[r2SCAN+rVV10] BaAgSn₂S₆ [C2/c, #15]: mean Bader basin volume (Ag) = 18.1 Å³, mean Bader basin volume (Ba) = 28.1 Å³, mean Bader basin volume (Sn) = 16.8 Å³, mean Bader basin volume (S) = 29.7 Å³
[r2SCAN+rVV10] K₂SrCdBiSb [Pmc2₁, #26], Sb-121 Moessbauer spectrometry: isomer shift against InSb (Sb) = 0.97 mm/s, quadrupole coupling (Sb) = -8.36 mm/s, field gradient Vzz (Sb) = 19.1 ×10²¹ V/m², field gradient's asymmetry (Sb) = 0.89
[r2SCAN] RhPd₃Cu₁₂ [P4/mmm, #123]: reflectance (450 nm) = 55 %, reflectance (550 nm) = 61 %, reflectance (633 nm) = 64 %, reflectance (650 nm) = 65 %
[r2SCAN+rVV10] C₁₂H₁₆AgClN₄O₆ [P-42₁c, #114]: mean Bader charge (Ag) = 0.75 e, mean Bader charge (C) = 0.54 e, mean Bader charge (O) = -1.08 e, mean Bader charge (N) = -1.37 e, mean Bader charge (H) = 0.09 e, mean Bader charge (Cl) = 3.32 e